Calculated properties

Zn2PBr [P-4m2]
functional: DFT-PBEsol
remark: doubtful
hole effective mass mh* harmonically averaged over directions: 0.479 m₀

Zn3STe2 [P3m1]
functional: DFT-PBEsol
hole effective mass mh* harmonically averaged over directions: 0.188 m₀
Hill-averaged shear modulus GH: 25.82 GPa
Young's modulus (Voigt–Reuss–Hill average): 67.16 GPa
elastic stiffness constant C11: 94.81 GPa
elastic stiffness constant C12: 37.40 GPa

KNa2P [Pmmn]
functional: rMS-RPBEl
remark: doubtful
hole effective mass mh* harmonically averaged over directions: 0.468 m₀

HfSi2C3 [P3m1]
functional: hybrid DFT (HSE06)
remark: doubtful
hole effective mass mh* harmonically averaged over directions: 1.980 m₀

Hf3ZrN4Se2 [Cm]
functional: DFT (r2SCAN)
hole effective mass mh* harmonically averaged over directions: 0.420 m₀
maximum zone-centre vibrational frequency of the computational cell: 686.9 cm-1
Hf2N2Se–Zr2N2Se mixing energy (P-3m1 endmembers as reference): 0.374 meV/atom

Li2GeS3 (lithium metathiogermanate) [Cc]
functional: HLE16
remark: doubtful
hole effective mass mh* harmonically averaged over directions: 1.489 m₀

Cs2TeBr3Cl3 [Cm]
functional: r²SCAN+rVV10
hole effective mass mh* harmonically averaged over directions: 1.407 m₀

Cs2SrSnTe4 [I-42m]
functional: DFT-PBEsol
hole effective mass mh* harmonically averaged over directions: 0.543 m₀
Hill-averaged shear modulus GH: 4.64 GPa
Young's modulus (Voigt–Reuss–Hill average): 12.61 GPa
elastic stiffness constant C11: 26.97 GPa
elastic stiffness constant C12: 5.24 GPa

LaSc2F3At6 [Cm]
functional: rVV10
hole effective mass mh* harmonically averaged over directions: 0.417 m₀

TlSrSCl [R3m]
functional: DFT (LDA)
hole effective mass mh* harmonically averaged over directions: 0.571 m₀

SrTiF6 (strontium fluorotitanate) [Fm-3m]
functional: DFT (LDA)
remark: doubtful
hole effective mass mh* harmonically averaged over directions: 6.649 m₀

Al4GeSnO10 [Amm2]
functional: DFT (r2SCAN)
remark: doubtful
hole effective mass mh* harmonically averaged over directions: 2.965 m₀

Sc2O2S (scandium oxysulphide) [P-3m1]
functional: DFT-PBEsol
hole effective mass mh* harmonically averaged over directions: 0.681 m₀
Hill-averaged shear modulus GH: 78.65 GPa
Young's modulus (Voigt–Reuss–Hill average): 200.6 GPa
elastic stiffness constant C11: 244.3 GPa
elastic stiffness constant C12: 107.8 GPa

SbOCl2Br [C2/m]
functional: r²SCAN+D3(BJ)
remark: doubtful
hole effective mass mh* harmonically averaged over directions: 2.058 m₀

YTeF [P63mc]
functional: GLLB-SC
hole effective mass mh* harmonically averaged over directions: 0.648 m₀

BiSeO [I4/mmm]
functional: SG4
remark: doubtful
hole effective mass mh* harmonically averaged over directions: 0.239 m₀

KRbAl2S4 [Pm]
functional: DFT (LDA)
remark: doubtful
hole effective mass mh* harmonically averaged over directions: 2.138 m₀

LiTaIrAl [F-43m]
functional: DFT (r2SCAN)
hole effective mass mh* harmonically averaged over directions: 0.295 m₀

CsBeAs [P-6m2]
functional: hybrid DFT (HSE06)
remark: doubtful
hole effective mass mh* harmonically averaged over directions: 0.370 m₀

BaTiAs2O8 [P-3]
functional: MS0
remark: doubtful
hole effective mass mh* harmonically averaged over directions: 1.985 m₀

Ba2AgAs [Fm-3m]
functional: DFT (r2SCAN)
hole effective mass mh* harmonically averaged over directions: 0.285 m₀

ZnIn2GeO6 [R-3]
functional: DFT-PBEsol
remark: doubtful: two programs disagree under PBEsol
hole effective mass mh* harmonically averaged over directions: 1.593 m₀

CdHfN2 [R-3m]
functional: DFT (r2SCAN)
hole effective mass mh* harmonically averaged over directions: 0.509 m₀

RbBaSbCl6 [P312]
functional: AM05
remark: doubtful
hole effective mass mh* harmonically averaged over directions: 4.011 m₀

TaBiO5 [C2/c]
functional: vdW-DF
hole effective mass mh* harmonically averaged over directions: 2.823 m₀

CsLiCdO2 [P3m1]
functional: DFT (r2SCAN)
remark: doubtful
hole effective mass mh* harmonically averaged over directions: 1.443 m₀

LiZnSO4F [C2/c]
functional: PBEsol+D3
remark: doubtful: it relaxed to a cell whose proportions differ from the given one's by over 8%
hole effective mass mh* harmonically averaged over directions: 2.386 m₀

GaB2P2Sb [P3m1]
functional: SCAN
hole effective mass mh* harmonically averaged over directions: 0.232 m₀

In2Al3GaP4Sb2 [Cm]
functional: DFT (r2SCAN)
hole effective mass mh* harmonically averaged over directions: 0.211 m₀
maximum zone-centre vibrational frequency of the computational cell: 417.5 cm-1
InGa2P2Sb–InAl2P2Sb mixing energy (Cm endmembers as reference): 1.564 meV/atom

AgRbK2OI2 [I4mm]
functional: DFT (r2SCAN)
remark: doubtful
hole effective mass mh* harmonically averaged over directions: 2.907 m₀

KLiTlSb [R3m]
functional: r²SCAN-L
hole effective mass mh* harmonically averaged over directions: 0.471 m₀

NaHSeO4 [I-4]
functional: DFT (r2SCAN)
hole effective mass mh* harmonically averaged over directions: 2.711 m₀